Calculated properties

When trigonal N3Y2Zr (space group P-3m1, trigonal) is calculated with DFT-HSE06 (remark: doubtful: it includes the strain energy of another functional's geometry), the E_form is -1.9 eV/atom.

We ran DFT-PBEsol on Ca2Au2Al (space group C2/c) and found that its E_form is -0.7 eV/atom.

When tetragonal Hf6N7Ti (space group I4/mmm, tetragonal) is calculated with MACE-MPA-0 (machine-learned potential), the E_form is -1.8 eV/atom.

When monoclinic ordered BaAs2.5P0.5 (space group Cm, monoclinic) is calculated with PET-OMat-S (machine-learned potential), the E_form is -0.6 eV/atom.

When orthorhombic Al3Ni3Ru2Si2 (space group Amm2, orthorhombic) is calculated with DFT-r2SCAN, the E_form is -0.7 eV/atom.

We ran WC on TaRhCuGa (space group F-43m) (remark: doubtful: it includes the strain energy of another functional's geometry) and found that its E_form is -0.3 eV/atom.

When rhombohedral Fe3Sb2Ti2 (space group R3m, rhombohedral) is calculated with DFT-r2SCAN, the E_form is -0.2 eV/atom.

We ran LAK on orthorhombic MoNbO8Ti2 (space group C222, orthorhombic) (remark: doubtful: it includes the strain energy of another functional's geometry) and found that its E_form is -2.9 eV/atom.

We ran DFT-r2SCAN on rhombohedral Cr3Fe (space group R-3m, rhombohedral) and found that its E_form is 0.3 eV/atom.

When orthorhombic Cr2CuTe8Ti2 (space group Imm2, orthorhombic) is calculated with AM05 (remark: doubtful: it includes the strain energy of another functional's geometry), the E_form is -0.3 eV/atom.

We ran r²SCAN+SOC on tetragonal Ag5Zr (space group P4/mmm, tetragonal) (remark: doubtful: it includes the strain energy of another functional's geometry) and found that its E_form is 0.0 eV/atom.

When rhombohedral Cd3STe3Zn (space group R3m, rhombohedral) is calculated with DFT-r2SCAN, the E_form is -0.6 eV/atom.

When monoclinic AsGeHgP (space group Cc, monoclinic) is calculated with DFT (LDA), the E_form is 0.0 eV/atom.

When monoclinic MoTi4 (space group P2_1/m, monoclinic) is calculated with DFT-HSE06 (remark: doubtful: it includes the strain energy of another functional's geometry), the E_form is 0.0 eV/atom.

When Ir4Ag2Rh (space group Cmcm) is calculated with rev-vdW-DF2 (remark: doubtful: it includes the strain energy of another functional's geometry), the E_form is 0.3 eV/atom.

When tetragonal Co2FeMn (space group P4/mmm, tetragonal) is calculated with PET-OMat-S (machine-learned potential), the E_form is -0.1 eV/atom.

When CrPt5 (space group Cm) is calculated with PET-OMat-S (machine-learned potential), the E_form is -0.1 eV/atom.

When cubic Al3GaMn4Nb4Ni4 (space group P-43m, cubic) is calculated with DFT-HSE06 (remark: doubtful: it includes the strain energy of another functional's geometry), the E_form is 0.1 eV/atom.

We ran DFT-PBEsol on Ta3NbFe4Co4Ga4 (space group P-43m) and found that its E_form is -0.4 eV/atom.

We ran DFT-HSE06 on monoclinic AlAs3BGa (space group Cm, monoclinic) and found that its E_form is -0.3 eV/atom.

We ran DFT-PBEsol on trigonal Al3Cu7Ru2 (space group P3m1, trigonal) and found that its E_form is -0.1 eV/atom.

We ran DFT-PBEsol on trigonal CeCs2I6 (space group P-3m1, trigonal) and found that its E_form is -1.6 eV/atom.

We ran r²SCAN+D3(BJ)-ATM+SOC on orthorhombic Bi2La3Te (space group Immm, orthorhombic) (remark: doubtful: it includes the strain energy of another functional's geometry) and found that its E_form is -1.5 eV/atom.

When CoIn6Bi2 (space group P-62m) is calculated with MACE-MPA-0 (machine-learned potential), the E_form is 0.0 eV/atom.